At the PBEsol ΔSCF on r2SCAN+rVV10 geometries level, a surface Si atom (bonded to 3 Si, and to C of the adsorbate; 0.3 Å below the adsorbate-free surface's top heavy atom) beside intact adsorbed CoCp(CO)2 on unpassivated silicon (100) in the p(2×2) tilted-dimer structure (adsorbed at a surface density of 0.85 × 10¹⁴ per cm²) (remark: its lab check passed, but had no case like this; partly dissociated, with a bond stretched by over 18%) shows a core-level Si 2p3/2 binding energy (from the vacuum level of the adsorbate-free surface, calibrated to one measured line) of 104.50 eV and a core-level Si 2p3/2 binding-energy shift (relative to the substrate's own line) of 0.16 eV.
According to r²SCAN, an H atom (neighbours Zn at 1.69 Å (which has 4 O), In at 1.94 Å (5 O); nearest O at 2.39 and 2.48 Å) at an O vacancy holding one H (charge 0; as H on metal; the missing O was bonded to 1 In, 1 Ga and 1 Zn; nearest metals Zn at 1.7 Å, In at 2.1 Å, Ga at 2.5 Å, Zn at 3.2 Å and Zn at 3.5 Å) in amorphous InGaZnO4 (cooled at 270 K/ps) (remark: a learned potential made the glass; this form is never the stable one in HSE06) has a net s spin on the atom (in its PAW sphere) of 0.003 electrons.